First-principles data

one Ir dopant at a first-layer Ru lattice site of the Ru(10-10) slab by r²SCAN+rVV10 on rescaled rev-vdW-DF2 geometries (remark: the same calculation in rev-vdW-DF2 missed its lab check on pure metals) -> substitution energy (Ir taken from solid Ir, Ru returned to solid Ru) -0.37 eV, segregation energy (from the like site 4.6 Å deep, negative if this site is favored) -0.12 eV
hydroxylated monoclinic HfO2(-111), with 2.3 terminal OH, 2.3 bridging OH and 2.3 H2O per nm², reaction O-H* + GaMe3 → O-GaMe2* + CH4 (first ligand exchange), 1.31 nm² cell by transition-state theory on ωB97M-V//r²SCAN+rVV10 (remark: r2SCAN+rVV10 missed its lab check on barriers; other bonds change too) -> log10 of the rate constant of crossing the barrier in s⁻¹ (from the adsorbed state, 100 °C) 3.1, log10 of the rate constant of crossing the barrier in s⁻¹ (from the adsorbed state, 200 °C) 5.3, log10 of the rate constant of crossing the barrier in s⁻¹ (from the adsorbed state, 300 °C) 6.7, log10 of the rate constant of crossing the barrier in s⁻¹ (from the adsorbed state, 400 °C) 7.7
the reaction MoO2Br2* → MoO2Br* + Br* on Si-terminated tetragonal MoSi2(112) precovered with 16.9 Si per nm², 1.24 nm² cell by harmonic transition-state theory on optB88-vdW//rev-vdW-DF2 (remark: the same calculation in rev-vdW-DF2 missed its lab check on clean surfaces' barriers; the surface itself rearranges; the layer rearranges into a lower form than its reference; the layer has a lower arrangement that the search missed; counts from the reactant's rearranged layer; the top may be too high, as its layer is in a higher form than the reactant's; may be too fast, as any rise to the separated fragments isn't counted) -> log10 of the forward rate constant in s⁻¹ (200 °C) 11.9, log10 of the forward rate constant in s⁻¹ (300 °C) 12.0, log10 of the forward rate constant in s⁻¹ (400 °C) 12.1
zircon-type HfSiO₄, fluorine–boron defect pair (F_O–B_Si), charge -1, spin 1/2, about Cs symmetry, nucleus: O with 1 Si at 1.65 Å and 2 Hf at 2.10 to 2.11 Å, 2.66 Å from the atom with the most spin by HSE06 hybrid DFT (remark: this charge is never the stable one) -> isotropic ¹⁷O hyperfine coupling a -64.7 MHz, axial ¹⁷O hyperfine coupling b (A∥ = a + 2b) -7.18 MHz, quadrupole coupling eQVzz/h of ¹⁷O -2.43 MHz, field-gradient asymmetry η 0.61, net spin on the atom (in its Voronoi cell) 0.056 electrons, net s spin on the atom (in its PAW sphere) 0.007 electrons
amorphous In2O3, O atom (bonded to 3 In; to 4 In without the defect; 3.14 Å from the defect) at an O vacancy holding two H (charge 0; as two H on metals; the missing O was bonded to 3 In; nearest metals In at 2.2 Å, In at 2.3 Å, In at 2.4 Å, In at 3.2 Å and In at 3.2 Å) by HSE06 on r²SCAN geometries (remark: such values missed their lab check; a learned potential made the glass) -> quadrupole coupling C_Q of ¹⁷O 3.38 MHz
nickel substituting for aluminum at the Σ7 (321)[-111] symmetric tilt grain boundary in CsCl-type RuAl, Al substitutional site, 1.3 Å off the boundary plane, 1 solute/1.00 nm² by r2SCAN meta-GGA (remark: not checked against measurements) -> segregation energy from a substitutional site in bulk RuAl (negative if bound) -0.22 eV
amorphous Ga-Zn oxide (Ga:Zn = 1:2), O atom (bonded to 1 Ga and 2 Zn at 1.80 to 1.96 Å), defect-free, quenched sample 3 by r²SCAN with semicore states (remark: such values missed their lab check; a learned potential made the glass) -> quadrupole coupling C_Q of ¹⁷O 4.75 MHz
reaction Al(Cp)* → Al* + (Cp)* on Al-terminated NiAl(100) by rev-vdW-DF2 (remark: this method puts whole depositions too far uphill; an adsorbate's ring lies on the surface, and has nearly left its metal) -> reaction energy (each species adsorbed separately) -0.95 eV